DFT results

RPBE gives Mn solute at the bcc Mo Σ17(530)[001] STGB (1.15 solute atoms/nm²) (remark: the same calculation in r2SCAN missed its lab check) a segregation energy from its most stable site in bulk Mo (negative if bound) (most stable site) of -0.51 eV.
PBEsol gives Cl diffusion along the coincidence interface of Mo(110) with Ru(0001) (matched at 15:16 surface cells, rotated by 24.7°, Ru strained by 3% and 0.9%) (remark: the same calculation in r2SCAN missed its lab check; an idealized interface) a segregation energy from its most stable site in bulk Mo (negative if bound) of -1.18 eV.